TaPt4 [I4/m] was studied in SevenNet-0 (machine-learned potential), where its elastic constant C44 equals 60.70 GPa, its highest phonon frequency at q = 0 for the cell used in the calculation equals 124.5 cm^-1, its ν_VRH equals 0.422, its speed of sound (longitudinal, polycrystalline) equals 3.883 km/s, its transverse acoustic velocity vT in polycrystalline form equals 1.426 km/s and its ΘD (elastic) equals 191.3 K.
Within SevenNet-0 (machine-learned potential), Zr2Ni3CuGa2 [P3m1] is found to have an elastic constant C44 of 34.61 GPa, a ν_VRH of 0.385, a speed of sound (longitudinal, polycrystalline) of 5.058 km/s, a transverse acoustic velocity vT in polycrystalline form of 2.189 km/s and a ΘD (elastic) of 299.3 K.
Ti2Pd2Ag [P4/mbm] was studied in EAM (force field), where its elastic constant C44 equals 49.04 GPa, its ν_VRH equals 0.398, its speed of sound (longitudinal, polycrystalline) equals 4.415 km/s, its transverse acoustic velocity vT in polycrystalline form equals 1.818 km/s and its ΘD (elastic) equals 235.0 K.
Within SevenNet-0 (machine-learned potential), Y3Pt2Ni [P4/mmm] is found to have an elastic constant C44 of 22.11 GPa and a ν_VRH of 0.388.
Within MACE-MPA-0 (machine-learned potential), CoNiAl6 [R3m] is found to have an elastic constant C44 of 36.57 GPa, a ν_VRH of 0.335, a speed of sound (longitudinal, polycrystalline) of 6.364 km/s, a transverse acoustic velocity vT in polycrystalline form of 3.172 km/s and a ΘD (elastic) of 432.7 K.
Within r2SCAN+rVV10, zinc(II) selenide [P4/nmm] is found to have an elastic constant C44 of 17.41 GPa and a ν_VRH of 0.220. Measurements on ZnSe (F-43m) find a Poisson's ratio of 0.28 (polycrystal, CVD).
Within SevenNet-l3i5 (machine-learned potential), La2Cu2Ga [P4/mbm] is found to have an elastic constant C44 of 16.01 GPa, a ν_VRH of 0.418, a speed of sound (longitudinal, polycrystalline) of 3.016 km/s, a transverse acoustic velocity vT in polycrystalline form of 1.134 km/s and a ΘD (elastic) of 134.7 K.
Ba2AuO2Cl [R-3m] was studied in HISS, where its elastic constant C44 equals 13.45 GPa, its ν_VRH equals 0.350, its speed of sound (longitudinal, polycrystalline) equals 3.439 km/s, its transverse acoustic velocity vT in polycrystalline form equals 1.653 km/s and its ΘD (elastic) equals 187.2 K.
Within SevenNet-l3i5 (machine-learned potential), Ti2FeAl3 [P63/mmc] is found to have an elastic constant C44 of 64.72 GPa and a ν_VRH of 0.295.
Within PET-OMat-S (machine-learned potential), CuSn4 [P4/nbm] is found to have an elastic constant C44 of 11.41 GPa, a ν_VRH of 0.336, a speed of sound (longitudinal, polycrystalline) of 3.043 km/s, a transverse acoustic velocity vT in polycrystalline form of 1.511 km/s and a ΘD (elastic) of 173.9 K.
Sr2NiF6 [P-3m1] was studied in hybrid DFT (HSE06), where its elastic constant C44 equals 36.29 GPa, its largest on-site spin moment equals 1.788 μ_B, its ν_VRH equals 0.310, its speed of sound (longitudinal, polycrystalline) equals 5.155 km/s, its transverse acoustic velocity vT in polycrystalline form equals 2.704 km/s and its ΘD (elastic) equals 384.6 K.
Within PET-MAD-S 1.6 (machine-learned potential), Sc4Au3Ge [R-3m] is found to have an elastic constant C44 of 17.31 GPa and a ν_VRH of 0.370.
Within LDA+SOC, MgZrRhIn [F-43m] is found to have an elastic constant C44 of 90.75 GPa, a ν_VRH of 0.334, a speed of sound (longitudinal, polycrystalline) of 5.032 km/s, a transverse acoustic velocity vT in polycrystalline form of 2.515 km/s and a ΘD (elastic) of 326.1 K.
Within hybrid DFT (HSE06), RbLuPo2 [R-3m] is found to have an elastic constant C44 of 16.79 GPa, a ν_VRH of 0.246, a speed of sound (longitudinal, polycrystalline) of 2.572 km/s, a transverse acoustic velocity vT in polycrystalline form of 1.494 km/s and a ΘD (elastic) of 145.3 K.
Rb3Ag3As2 [R-3m] was studied in hybrid DFT (HSE06), where its elastic constant C44 equals 10.12 GPa, its ν_VRH equals 0.317, its speed of sound (longitudinal, polycrystalline) equals 2.574 km/s, its transverse acoustic velocity vT in polycrystalline form equals 1.334 km/s and its ΘD (elastic) equals 141.4 K.
Within PET-MAD-S 1.6 (machine-learned potential), Ti4InSnC2 [P-6m2] is found to have an elastic constant C44 of 91.04 GPa, a ν_VRH of 0.205, a speed of sound (longitudinal, polycrystalline) of 6.229 km/s, a transverse acoustic velocity vT in polycrystalline form of 3.792 km/s and a ΘD (elastic) of 505.9 K.